Task: estimate the r2SCAN meta-GGA result for BaAuAl2Ge (I4mm).
Answer: intraband plasma frequency 3.87 eV, Fermi-surface rms average of vF 6.84 ×10⁵ m/s, ρλ 23.8 ×10⁻¹⁶ Ω m², lowest free-carrier plasma energy 2.01 eV, maximum plasma frequency 4.52 eV and electrical resistivity times electron mean free path (ρ·λ) for transport along the best axis 17.7 ×10⁻¹⁶ Ω m²

Task: estimate the r2SCAN meta-GGA result for V₂CrPtN (P4/mmm, tetragonal).
Answer: intraband plasma frequency 4.04 eV, Fermi-surface rms average of vF 3.34 ×10⁵ m/s, ρλ 11.2 ×10⁻¹⁶ Ω m², lowest free-carrier plasma energy 3.91 eV, maximum plasma frequency 4.28 eV and electrical resistivity times electron mean free path (ρ·λ) for transport along the best axis 10.8 ×10⁻¹⁶ Ω m²

Q: What does r2SCAN meta-GGA give for HfPd₆Bi (P4/mmm, tetragonal)?
A: The intraband plasma frequency is 3.12 eV, the Fermi-surface rms average of vF is 4.13 ×10⁵ m/s, the ρλ is 22.9 ×10⁻¹⁶ Ω m², the lowest free-carrier plasma energy is 2.60 eV, the maximum plasma frequency is 3.35 eV and the electrical resistivity times electron mean free path (ρ·λ) for transport along the best axis is 19.6 ×10⁻¹⁶ Ω m².

Task: estimate the r2SCAN meta-GGA result for Hf₂CoCuSn₂ (P3m1, trigonal).
Answer: intraband plasma frequency 1.03 eV, Fermi-surface rms average of vF 2.52 ×10⁵ m/s, ρλ 162 ×10⁻¹⁶ Ω m², lowest free-carrier plasma energy 0.62 eV, maximum plasma frequency 1.18 eV and electrical resistivity times electron mean free path (ρ·λ) for transport along the best axis 135 ×10⁻¹⁶ Ω m²

Task: estimate the r2SCAN meta-GGA result for Ti₅MoMn₆ (Immm, orthorhombic).
Answer: intraband plasma frequency 4.66 eV, Fermi-surface rms average of vF 3.86 ×10⁵ m/s, ρλ 9.87 ×10⁻¹⁶ Ω m², lowest free-carrier plasma energy 4.27 eV, maximum plasma frequency 5.16 eV and electrical resistivity times electron mean free path (ρ·λ) for transport along the best axis 8.13 ×10⁻¹⁶ Ω m²

Q: What does r2SCAN meta-GGA give for Zr₇Te (Fm3̄m, cubic)?
A: The intraband plasma frequency is 4.71 eV, the Fermi-surface rms average of vF is 4.50 ×10⁵ m/s and the ρλ is 10.6 ×10⁻¹⁶ Ω m².

Q: What does r2SCAN meta-GGA give for TiTaMo₄ (Cmmm, orthorhombic)?
A: The intraband plasma frequency is 6.28 eV, the Fermi-surface rms average of vF is 6.86 ×10⁵ m/s, the ρλ is 8.87 ×10⁻¹⁶ Ω m², the lowest free-carrier plasma energy is 4.87 eV, the maximum plasma frequency is 6.97 eV and the electrical resistivity times electron mean free path (ρ·λ) for transport along the best axis is 7.28 ×10⁻¹⁶ Ω m².

Task: estimate the r2SCAN+rVV10 result for Cs₂CrSe₃ (Cmcm, orthorhombic).
Answer: intraband plasma frequency 1.01 eV, Fermi-surface rms average of vF 1.79 ×10⁵ m/s, ρλ 94.9 ×10⁻¹⁶ Ω m², lowest free-carrier plasma energy 0.49 eV, maximum plasma frequency 1.56 eV and electrical resistivity times electron mean free path (ρ·λ) for transport along the best axis 43.3 ×10⁻¹⁶ Ω m²

Task: estimate the r2SCAN meta-GGA result for YRhCuAu (Pmmm, orthorhombic).
Answer: intraband plasma frequency 3.45 eV, Fermi-surface rms average of vF 8.30 ×10⁵ m/s, ρλ 35.9 ×10⁻¹⁶ Ω m², lowest free-carrier plasma energy 3.32 eV, maximum plasma frequency 3.55 eV and electrical resistivity times electron mean free path (ρ·λ) for transport along the best axis 33.9 ×10⁻¹⁶ Ω m²

Task: estimate the r2SCAN meta-GGA result for CuZn₃Al₁₂ (P4/mmm, tetragonal).
Answer: intraband plasma frequency 10.38 eV, Fermi-surface rms average of vF 13.2 ×10⁵ m/s, ρλ 6.41 ×10⁻¹⁶ Ω m², lowest free-carrier plasma energy 9.93 eV, maximum plasma frequency 10.60 eV and electrical resistivity times electron mean free path (ρ·λ) for transport along the best axis 6.17 ×10⁻¹⁶ Ω m²

Task: estimate the r2SCAN meta-GGA result for Cr12Al17 (I-43m).
Answer: intraband plasma frequency 1.44 eV, Fermi-surface rms average of vF 1.56 ×10⁵ m/s and ρλ 40.3 ×10⁻¹⁶ Ω m²

Task: estimate the r2SCAN meta-GGA result for IrCuB (Fdd2, orthorhombic).
Answer: intraband plasma frequency 2.45 eV, Fermi-surface rms average of vF 4.21 ×10⁵ m/s, ρλ 38.4 ×10⁻¹⁶ Ω m², lowest free-carrier plasma energy 2.17 eV, maximum plasma frequency 2.84 eV and electrical resistivity times electron mean free path (ρ·λ) for transport along the best axis 31.1 ×10⁻¹⁶ Ω m²

Task: estimate the r2SCAN meta-GGA result for YNi4Zn (F-43m).
Answer: intraband plasma frequency 3.81 eV, Fermi-surface rms average of vF 3.56 ×10⁵ m/s and ρλ 12.5 ×10⁻¹⁶ Ω m²

Task: estimate the r2SCAN meta-GGA result for Sc2FeGeSi (C2/m).
Answer: intraband plasma frequency 1.22 eV, Fermi-surface rms average of vF 1.80 ×10⁵ m/s, ρλ 67.4 ×10⁻¹⁶ Ω m², lowest free-carrier plasma energy 1.03 eV, maximum plasma frequency 1.46 eV and electrical resistivity times electron mean free path (ρ·λ) for transport along the best axis 53.8 ×10⁻¹⁶ Ω m²

Task: estimate the r2SCAN meta-GGA result for Sc₂Rh₅Te (Pbam, orthorhombic).
Answer: intraband plasma frequency 2.41 eV, Fermi-surface rms average of vF 2.71 ×10⁵ m/s, ρλ 24.2 ×10⁻¹⁶ Ω m², lowest free-carrier plasma energy 1.64 eV, maximum plasma frequency 2.71 eV and electrical resistivity times electron mean free path (ρ·λ) for transport along the best axis 18.8 ×10⁻¹⁶ Ω m²

Q: What does r2SCAN meta-GGA give for CoPtSi₄ (P4/mmm, tetragonal)?
A: The intraband plasma frequency is 5.06 eV, the Fermi-surface rms average of vF is 8.25 ×10⁵ m/s, the ρλ is 16.7 ×10⁻¹⁶ Ω m², the lowest free-carrier plasma energy is 4.47 eV, the maximum plasma frequency is 5.33 eV and the electrical resistivity times electron mean free path (ρ·λ) for transport along the best axis is 15.7 ×10⁻¹⁶ Ω m².